According to harmonic transition-state theory on rev-vdW-DF2, the reaction Ni(EtCp)2* + H* → Ni(EtCp)* + EtCpH* on Ni(111) (EtCpH: 1-ethylcyclopentadiene) (remark: this method missed its lab check on barriers; the path may rise further; only an estimate, as no saddle converged) has a log10 of the forward rate constant in site⁻¹ s⁻¹ at 200 °C and unit coverages of 9.0, a log10 of the forward rate constant in site⁻¹ s⁻¹ at 300 °C and unit coverages of 9.7, a log10 of the forward rate constant in site⁻¹ s⁻¹ at 400 °C and unit coverages of 10.2 and a log10 k_b (s⁻¹ per site, unit coverages) at 300 °C of 1.1. According to harmonic transition-state theory on rev-vdW-DF2, *SiH2F → *SiH2 + *F over Pt(111) (remark: this method missed its lab check on barriers; only an estimate, as no saddle converged; further bonds break past the saddle) has a log10 k_fwd (s⁻¹) at 200 °C of -1.4, a log10 k_fwd (s⁻¹) at 300 °C of 1.2 and a log10 k_fwd (s⁻¹) at 400 °C of 3.0.